MgNi₄P₃ [P4/mmm] was studied in DFT-r2SCAN, where its elastic constant (C11) equals 266 GPa, its elastic constant (C12) equals 84.2 GPa, its elastic constant (C13) equals 123 GPa, its elastic constant (C33) equals 285 GPa, its elastic constant (C44) equals 56.3 GPa and its elastic constant (C66) equals 30.5 GPa.

Within r2SCAN+rVV10, SbNS₂Cl₆ [Immm] is found to have an energy above hull of 72 meV/atom, a cohesive energy of 2.70 eV/atom, a density of 2.72 g/cm³ and a formation energy with spin-orbit coupling of -0.531 eV/atom.

copper hydroxyfluoride (Cu(OH)F) [P2₁/c] was studied in r2SCAN+rVV10, where its bulk over shear modulus equals 3.63, its longitudinal sound speed equals 5.14 km/s, its transverse sound speed equals 2.31 km/s, its mean sound speed equals 2.60 km/s, its Debye temperature equals 364 K and its minimum lattice thermal conductivity equals 1.2 W/(m K).

Within DFT-r2SCAN, Y₆Ni₂Ir [Immm] is found to have a plasma frequency of 1.66 eV, a rms Fermi velocity of 1.81 ×10⁵ m/s, a resistivity times mean free path of 35.6 ×10⁻¹⁶ Ω m², a lowest plasma frequency of 1.42 eV, a highest plasma frequency of 1.86 eV and a resistivity times mean free path along best axis of 31.2 ×10⁻¹⁶ Ω m².

AmMo(PO₄)₂ [C2/m] was studied in r2SCAN+U, where its calculated band gap equals 0.72 eV.

Within DFT-r2SCAN, Co₂Te₃ [R3̄c] is found to have an energy of formation of -0.08 eV/atom.

Within r2SCAN+rVV10, Sr₂HfSe₄ [Pbam] is found to have an energy above hull of 39 meV/atom, a cohesive energy of 5.04 eV/atom, a density of 5.70 g/cm³ and a formation energy with spin-orbit coupling of -1.986 eV/atom.

Within DFT-r2SCAN, Ca₂Mg₂Zn [R3̄m] is found to have a width of hyperbolic range of 0.00 eV and a mean interband ε2 from 800 to 2500 nm of 41.

Tl2YInCl6 [R3] was studied in r2SCAN+rVV10, where its electron density of states mass equals 3.8 m_e, its effective density of conduction states at 300 K equals 1.9e+20 per cm³, its distance to the next conduction band equals 0.73 eV, its hole mass equals 3.5 m_e, its hole density of states mass equals 5.5 m_e and its effective density of valence states at 300 K equals 3.2e+20 per cm³.

Within DFT-HSE06, K₂NaSbCl₆ [P2₁/c] is found to have a calculated band gap of 4.19 eV.

Within DFT-r2SCAN, Zr2Ru5InSi2 [P4/mbm] is found to have a colour CIELAB (L*) of 77, a colour CIELAB (a*) of 0.00, a colour CIELAB (b*) of 0.00 and a colour CIELAB (C*) of 0.00.

Within r2SCAN+U, K3SrNi2F9 [P-3m1] is found to have a field gradient Vzz (Sr) of -8.94 ×10²¹ V/m², a field gradient's asymmetry (Sr) of 0.00, a quadrupole coupling size (Sr) of 66.0 MHz, a highest NQR line (Sr) of 11.0 MHz, a field gradient Vzz (Ni) of 0.109 ×10²¹ V/m² and a field gradient's asymmetry (Ni) of 0.00.